DFT results

According to r2SCAN+rVV10, Tl$_2$AgI$_3$ (space group No. 148) has an isochoric specific heat at 298 K of 0.165 J/(g K).
At the r²SCAN level, K$_2$NaCuF$_6$ (space group No. 225) shows an isochoric specific heat at 298 K of 0.784 J/(g K).
According to r2SCAN+U, CoAl3O6 (space group R3) has an isochoric specific heat at 298 K of 0.671 J/(g K).
At the r2SCAN+U level, ErCoO$_3$ (space group No. 62) shows an isochoric specific heat at 298 K of 0.337 J/(g K).
At the r2SCAN+rVV10 level, LiBC$_2$O$_4$F$_2$·2H$_2$O (space group No. 14) shows an isochoric specific heat at 298 K of 1.22 J/(g K).
At the r²SCAN level, NaTlO$_2$ (space group No. 166) shows an isochoric specific heat at 298 K of 0.336 J/(g K).
According to r²SCAN, BaSO$_4$ (space group No. 62) has an isochoric specific heat at 298 K of 0.434 J/(g K).
According to r2SCAN+rVV10, SrBi$_2$O$_4$ (space group No. 12) has an isochoric specific heat at 298 K of 0.259 J/(g K).
According to r²SCAN, CaMg$_5$Se$_6$ (space group No. 12) has an isochoric specific heat at 298 K of 0.445 J/(g K).
At the r2SCAN+U level, CaMnSiO4 (space group Pnma) shows an isochoric specific heat at 298 K of 0.674 J/(g K).
At the r²SCAN level, Zn(HSO$_4$)$_2$ (space group No. 14) shows an isochoric specific heat at 298 K of 0.724 J/(g K).
According to r2SCAN+rVV10, Ag$_2$HgGeTe$_3$S (space group No. 8) has an isochoric specific heat at 298 K of 0.212 J/(g K).
According to r²SCAN, Cu$_2$AlBSe$_4$ (space group No. 82) has an isochoric specific heat at 298 K of 0.368 J/(g K).
According to r²SCAN, β-PtO$_2$ (space group No. 58) has an isochoric specific heat at 298 K of 0.230 J/(g K).
According to r2SCAN+U, MnVF6 (space group P-1) has an isochoric specific heat at 298 K of 0.759 J/(g K).
At the r²SCAN level, KIn3Cr2O8(OH)6 (space group R-3m) shows an isochoric specific heat at 298 K of 0.586 J/(g K).